Calculated properties

HSE06 predicts that a nearest-neighbor Si_C–O_i pair in 4H-silicon carbide (No. 186) (4H polytype, charge -1, spin 1/2, on the hexagonal site of C, about Cs symmetry, nucleus: Si with 3 C at 1.86 to 1.89 Å and 1 Si at 2.22 Å, 2.22 Å from the atom with the most spin) (remark: this charge is never the stable one; the isotropic part lacks core polarization) has a ²⁹Si A-tensor principal component of least magnitude of -151 MHz, a ²⁹Si hyperfine parameter A2 (principal values ordered by magnitude) of -153 MHz and a largest-magnitude principal value of the ²⁹Si hyperfine tensor of -238 MHz. HSE06 gives a nearest-neighbor Au_Si–Te_Si pair in c-silicon (charge +1, spin 1, about C3v symmetry, nucleus: Si with 4 Si at 2.35 to 2.36 Å, 5.92 Å from the atom with the most spin, mean of 6 alike) (remark: the ground state is unsure; the isotropic part lacks core polarization) a ²⁹Si A-tensor principal component of least magnitude of -7.86 MHz, a ²⁹Si hyperfine parameter A2 (principal values ordered by magnitude) of -8.15 MHz and a largest-magnitude principal value of the ²⁹Si hyperfine tensor of -15.0 MHz. HSE06 predicts that a nearest-neighbor P_Si–Y_Hf pair in zircon-type hafnium silicate (charge +1, spin 1/2, about Cs symmetry, nucleus: Si with 4 O at 1.59 to 1.69 Å, 1.69 Å from the atom with the most spin) (remark: the isotropic part lacks core polarization) has a ²⁹Si A-tensor principal component of least magnitude of 25.5 MHz, a ²⁹Si hyperfine parameter A2 (principal values ordered by magnitude) of 27.4 MHz and a largest-magnitude principal value of the ²⁹Si hyperfine tensor of 29.6 MHz.